Compound & System & Theory & Remark & Transition level above valence band of amorphous InGaZnO4 (+1/0) [eV] \\
\hline
In on Si's site near the interface of amorphous SiO2 on amorphous InGaZnO4 & 5.5 Å into the amorphous SiO2 from interface 1, at a site bonded to 4 O & TASK & one site in one model; one charge is only metastable; involves a charge at which the stack's own anions bond to each other; the same calculation in HSE06 missed its lab check & -0.60 \\